NH2 adsorbed on the Mo(321) surface with 1.8 preadsorbed acetylacetonate ligands per nm², 1.67 nm² cell, acac: acetylacetonate by rev-vdW-DF2 (remark: the layer has a lower arrangement that the search missed) → shortest N–Mo bond length between adsorbate and surface 2.16 angstrom, maximum N-H bond length within the adsorbate 1.03 angstrom